beta-Mg2P2O7 | DD-r²SCANH | calculated band-gap energy 9.68 eV
thallium tin sulfide (Tl2Sn2S3) (space group C2/c), neutral Sn monovacancy (VSn), 28-site supercell | r2SCAN | calculated largest E_g near the Fermi energy 0.960 eV | calculated energy gap between occupied and unoccupied states 0.960 eV
intermetallic In2Sn7 (10-10) surface (space group P-31m), t_film = 19.7 Å | HSE06 (remark: doubtful) | N(E) within ~0.2 eV of E_F 0.471 states/eV per atom
lithium azide (LiN3) (space group C2/m), (010)-oriented surface, t_film = 9.9 Å | TASK | electron affinity 0.93 eV
intermetallic MnCo8 (001) surface (space group I4/mmm), t_film = 5.2 Å | r2SCAN | total magnetic moment per atom 2.10 μ_B/atom
potassium hafnium fluoride (K2HfF6) (space group P-62m) | SevenNet-l3i5 (machine-learned potential) | C44 15.11 GPa | Poisson's ratio (Hill) 0.299 | polycrystalline P-wave velocity 4.105 km s⁻¹ | shear sound speed (polycrystalline) 2.200 km s⁻¹ | θ_D from elastic constants 300.9 K
intermetallic Mg2YPt9 (space group P4/mmm), Ca at the Mg position (CaMg), 1/4 substitution | TM (remark: doubtful: it includes the strain energy of another functional's geometry) | ΔE_sub 0.25 eV
ZnGa2S2TeSe (space group P1) | LDA | calculated band-gap energy 1.32 eV
ordered Rb0.5K0.5CuH2 (space group F-43m) | MACE-MPA-0 (machine-learned potential) (remark: doubtful: the cell's symmetry or starting geometry may have kept it from a lower structure) | isotropic shear modulus μ (Hill approximation) 20.86 GPa | Young's modulus E in the Hill approximation 53.18 GPa
intermetallic MoPt2Ag (space group P4/mmm) | r2SCAN | a 2.798 Å | unit-cell edge length c 8.006 Å
Ge2Si3C3 (space group Pm), N at the C position (NC) (site 1 of 3), 1/12 substitution | r2SCAN | a 4.801 Å | cell length b 3.120 Å | unit-cell edge length c 6.946 Å | mean distance between the dopant and the closest atom 1.557 Å | change in average atomic volume -0.186 %
RhPt2Al3, (110) film, about 8 Å thick, with Ti for the outermost Al | r2SCAN | N(E) within ~0.2 eV of E_F 0.464 states/eV per atom
ordered Y2NiAl0.75Ga0.25 (space group I4/mmm) | r2SCAN | calculated band-gap energy 0.00 eV
calcium palladium nickel arsenide (Ca2PdNi3As4) (space group P-4m2), Au at the Pd position (AuPd), 1/4 substitution | r2SCAN | ΔE_sub 0.79 eV
BeZn3S2Se2 (space group Cmm2), neutral Be monovacancy (VBe), 32-site supercell | r2SCAN | mean radial shift ⟨Δr⟩ of the defect's first neighbours (negative if inward) 0.055 Å | largest displacement magnitude among host-lattice atoms 0.141 Å
intermetallic Fe3Co2Ni (11-20) surface (space group P3m1), t_film = 3.7 Å | r2SCAN (remark: not the ground state) | surface formation energy 2.39 J/m^2
moncheite (PtTe2) | r²SCAN+SOC | N(E) within ~0.4 eV of E_F 0.382 states/eV per atom
intermetallic BaMg2Au (001) surface (space group Cmcm), t_film = 12.6 Å | r2SCAN | average nearest-neighbour interatomic distance 2.925 Å | slab thickness between the outermost nuclei 11.26 Å | shortest interatomic distance 2.759 Å
intermetallic CaYZn4 (space group Immm) | PBEsol | bulk modulus B 62 GPa
zircon-type YVO4, Se at the vanadium position (Se_V), 1/6 substitution | BLYP | net spin magnetisation per cell 1 μ_B | largest on-site spin moment 0.193 μ_B
beta-GaSe, Nb at the Ga position (NbGa), 1/16 substitution | LDA (remark: doubtful: the moment doesn't fit the electron count, so bands are partly filled on this k-mesh) | net spin magnetisation per cell 1.894 μ_B | largest on-site spin moment 1.089 μ_B
intermetallic Ni2Cu7 (10-10) surface (space group P-31m), t_film = 11.2 Å | r2SCAN | E_vac − E_F 4.47 eV
Nb3VRu4 (space group P4/mmm), neutral Nb vacancy (14-fold site), 32-atom cell, from the pure elements | TM (remark: doubtful: it includes the strain energy of another functional's geometry) | E_form 2.42 eV
Ti2PS2 (space group R-3m), two-dimensional structure, 2L | rVV10 | N(E) within ~0.2 eV of E_F 0.511 states/eV per atom
intermetallic Y2PtAg (110) surface (space group P4/mmm), t_film = 7.4 Å | r2SCAN | surface formation energy 1.07 J/m^2
ordered Hf2.5Ti0.5Rh4In (space group P2/m) | HSE06 (remark: doubtful: it includes the strain energy of another functional's geometry) | heat of formation -1.00 eV/atom
intermetallic Ba3Pd7In2 (100) surface (space group C2/m), t_film = 9.4 Å | r²SCAN+SOC (remark: doubtful: it includes the strain energy of another functional's geometry) | surface formation energy 0.86 J/m^2
MgGeN2 (space group I-42d) | revTPSS (remark: doubtful: it includes the strain energy of another functional's geometry) | heat of formation -0.63 eV/atom
intermetallic MgYCu4 (space group F-43m) | SevenNet-l3i5 (machine-learned potential) | cell volume per atom 15.7 Å³ per atom
HMnCl3 (space group P-1), neutral Mn monovacancy (VMn), relative to the pure elements, supercell of 30 atoms | LDA (remark: not the ground state; doubtful: it includes the strain energy of another functional's geometry) | E_form 0.91 eV
BaSrF2 (space group R-3m) | r2SCAN | heat of formation -3.10 eV/atom
intermetallic Pt2In3 (space group P-3m1), Sn at the In position (SnIn) (11-fold site), 1/18 substitution | MACE-MPA-0 (machine-learned potential) | ΔE_sub 0.17 eV